{"compound": "LaIr2B2N", "space_group": "#139", "system": "S replacing N, 1 out of 5", "method": "DFT (PBEsol)", "substitution energy [eV]": 0.9}
{"compound": "Cu2GeS2Te", "space_group": "#44", "system": "As replacing S, 1 out of 10", "method": "PET-OMAD-S (machine-learned potential)", "substitution energy [eV]": 1.1}
{"compound": "ZrOTe", "space_group": "#129", "system": "Se replacing Te, 1 out of 8", "method": "r²SCAN+D3(BJ)", "substitution energy [eV]": -0.7}
{"compound": "Mg5Zn3", "space_group": "#12", "system": "Au replacing Zn (next to 8 Mg and 4 Zn), 1 out of 12", "method": "TM", "remark": "doubtful: it includes the strain energy of another functional's geometry", "substitution energy [eV]": -1.0}
{"compound": "Ca6Ge2O", "space_group": "#14", "system": "S replacing O, 1 out of 4", "method": "hybrid DFT (HSE06)", "substitution energy [eV]": 2.1}
{"compound": "MgPb3Sn2S6", "space_group": "#156", "system": "Se replacing S (site 6 of 6), 1 out of 18", "method": "DFT-LDA", "remark": "doubtful: it includes the strain energy of another functional's geometry", "substitution energy [eV]": 1.2}
{"compound": "PdAl2", "space_group": "#62", "system": "Ga replacing Al (10-fold site), 1 out of 16", "method": "DFT (PBEsol)", "substitution energy [eV]": 0.1}
{"compound": "fergusonite yttrium orthoniobate", "system": "As replacing Nb, 1 out of 4", "method": "hybrid DFT (HSE06)", "substitution energy [eV]": 5.0}
{"compound": "TiCuAl", "space_group": "#107", "system": "Au replacing Cu, 1 out of 9", "method": "r²SCAN+rVV10", "substitution energy [eV]": -0.4}
{"compound": "Sb2Se2Te", "space_group": "#160", "system": "Br replacing Se (6-fold site), 1 out of 14", "method": "rMS-RPBEl", "remark": "doubtful: it includes the strain energy of another functional's geometry", "substitution energy [eV]": 0.4}
{"compound": "Zr4NiSn", "space_group": "#124", "system": "Sb replacing Sn, 1 out of 4", "method": "r²SCAN+SOC", "substitution energy [eV]": -0.6}
{"compound": "Co3Si", "space_group": "#194", "system": "W replacing Co, 1 out of 18", "method": "TM", "remark": "doubtful: it includes the strain energy of another functional's geometry", "substitution energy [eV]": 0.8}
{"compound": "YZr4Ru5", "space_group": "P4/mmm", "system": "Sc substituting for Y, 1 in 4", "method": "r²SCAN+D3(BJ)", "substitution energy [eV]": -0.5}
{"compound": "RbKAu2S2", "space_group": "Amm2", "system": "P substituting for S (6-fold site), 1 in 8", "method": "SOGGA", "remark": "doubtful: it relaxed to a cell whose proportions differ from the given one's by over 8%", "substitution energy [eV]": 1.7}
{"compound": "keithconnite (Pd20Te7)", "system": "Cl replacing Te (12-fold site), 1 out of 14", "method": "rMS-RPBEl", "remark": "doubtful: it includes the strain energy of another functional's geometry", "substitution energy [eV]": 2.5}
{"compound": "ramsdellite titania", "system": "Ir replacing Ti, 1 out of 8", "method": "DFT (r2SCAN)", "substitution energy [eV]": 8.1}